1. amorphous GaZnO_x (Ga/Zn = 2/1), O atom (bonded to 3 Ga; 3.51 Å from the defect) at an O vacancy holding one H (charge -1; as H on metal; the missing O was bonded to 3 Ga; nearest metals Ga at 1.7 Å, Ga at 1.8 Å, Ga at 2.2 Å, Zn at 2.9 Å and Ga at 3.1 Å): LAK on r2SCAN geometries (remark: such values missed their lab check; a learned potential made the glass; metals trap two of the electrons) ¹⁷O C_Q 5.51 MHz
2. amorphous Ga-Zn oxide (Ga:Zn = 1:2), O atom (bonded to 1 Ga and 2 Zn; 3.64 Å from the defect) at an O vacancy (charge +2; the missing O was bonded to 1 Ga and 2 Zn; nearest metals Ga at 1.9 Å, Zn at 2.6 Å, Zn at 3.0 Å, Ga at 3.0 Å and Zn at 3.6 Å): LAK on r2SCAN geometries (remark: such values missed their lab check; a learned potential made the glass) ¹⁷O C_Q 4.77 MHz
3. In-Ga-Zn oxide (amorphous, 10:1:1 metal atomic ratio), O atom (bonded to 3 In; 1.79 Å from the defect) at interstitial H (charge +1; as a hydroxyl; nearest metals Zn at 2.5 Å, In at 2.8 Å, In at 2.9 Å, In at 3.0 Å and In at 3.0 Å): LAK on r2SCAN geometries (remark: such values missed their lab check; a learned potential made the glass; the structure isn't a minimum in HSE06; includes a lasting rearrangement of the glass) ¹⁷O C_Q -3.69 MHz
4. In-Ga-Zn oxide (amorphous, 2:3:1 metal atomic ratio), O atom (bonded to 3 In and 1 Zn; 2.43 Å from the defect) at interstitial H (charge -1; as H on metal; nearest metals Zn at 1.7 Å, Ga at 2.0 Å, In at 2.2 Å, In at 2.3 Å and Zn at 2.9 Å): LAK on r2SCAN geometries (remark: such values missed their lab check; a learned potential made the glass; usually not the lowest form at this charge) ¹⁷O C_Q -2.07 MHz